| Crystal | Symmetry | Case | Functional | DOS near EF (about ±0.2 eV) [states/eV per atom] |
|---|---|---|---|---|
| TiNbO4 | Cmmm | (010) surface, 10.1 Å film | DFT-PBEsol | 0.569 |
| ScNbGa2 | P4/mmm | (110) surface, 8.2 Å film | DFT-PBEsol | 0.769 |
| NiTiSi4 | #166 | (11-20) face, thickness t = 5.5 Å | DFT-r2SCAN | 0.485 |
| WNbSi4 | #12 | (100) face, thickness t = 4.0 Å | DFT-r2SCAN | 0.776 |